DFT results

## TiMo2TaS8 in Pmm2, neutral Mo vacancy (site 2 of 2), 24-atom cell, from the pure elements
rev-vdW-DF2 results
remark: doubtful: it includes the strain energy of another functional's geometry
energy of formation: 5.3 eV

## HgSnN<sub>2</sub> in R3m, rhombohedral, (11-20)-oriented surface, 3.6 Å film
DFT-PBE results
electron affinity χ: 4.4 eV

## HfPtS<sub>4</sub>, sheet
DFT (r2SCAN) results
IP: 6.3 eV

## Rb<sub>2</sub>O<sub>6</sub>IBr in R3m, rhombohedral, neutral native iodine interstitial, 30-atom cell
DFT (r2SCAN) results
remark: doubtful
total spin moment m<sub>s</sub> of the cell: 0.500 Bohr magnetons
highest spin magnetic moment among all atomic sites: 0.086 Bohr magnetons

## Ga<sub>3</sub>Al<sub>2</sub>P<sub>4</sub>As in Cm, monoclinic, neutral antisite gallium on the phosphorus sublattice (site 3 of 4), 30-atom cell
DFT-PBE results
remark: doubtful: the moment doesn't fit the electron count, so bands are partly filled on this k-mesh
total spin moment m<sub>s</sub> of the cell: 0.792 Bohr magnetons
highest spin magnetic moment among all atomic sites: 0.102 Bohr magnetons

## Na<sub>2</sub>Pt in P6<sub>3</sub>/mmc, hexagonal, (10-10)-oriented surface, 8.5 Å film
DFT-PBEsol results
remark: doubtful
E<sub>surf</sub>: 0.4 J m-2

## TiPtCuAl<sub>3</sub> in Amm2, orthorhombic
MACE-MPA-0 (machine-learned potential) results
bulk modulus: 135 GPa

## HfZr<sub>2</sub>Ni<sub>3</sub>Al<sub>3</sub> in Amm2, orthorhombic, (010)-oriented surface, 17.8 Å film
DFT-PBE results
electron work function: 3.7 eV

## LaB<sub>2</sub>O<sub>4</sub>Cl in P-1, triclinic
HSE06@PBE results
calculated band-gap energy: 7.3 eV

## Ta<sub>2</sub>NbSi<sub>6</sub> in C222, orthorhombic, (001)-oriented surface, 19.7 Å film
SevenNet-l3i5 (machine-learned potential) results
E<sub>surf</sub>: 1.7 J m-2

## CuAl3 in P4/mmm, neutral Al vacancy (next to 8 Al and 4 Cu), 32-atom cell
DFT-PBE results
mean outward displacement of first-shell atoms from the defect site: -0.042 Å
largest atomic shift in the host crystal: 0.107 Å

## InBi in F-43m, (110) surface, 9.7 Å film
DFT (r2SCAN) results
calculated minimum direct energy gap: 0.323 eV

## LaAl<sub>6</sub> in P4/nbm, tetragonal, zirconium dopant on a lanthanum site, 1 in 4
DFT-PBEsol results
density of states within about 0.4 eV of the Fermi energy: 0.322 states/eV per atom

## Pd<sub>4</sub>Se<sub>3</sub>O in I-42m, tetragonal
DFT-PBEsol results
enthalpy of mixing ΔH<sub>mix</sub> from the P42/mmc end members PdO and PdSe: 77.26 meV atom⁻¹

## NaLiGa<sub>2</sub>Te<sub>4</sub> in I-4, tetragonal, (100)-oriented surface, 6.8 Å film
HSE06@PBE results
calculated band-gap energy: 2.1 eV

## Ge<sub>3</sub>Sn in P-3m1, trigonal, (10-10)-oriented surface, 3.6 Å film, hydrogen-capped
PBE+D3(BJ) results
IP: 4.8 eV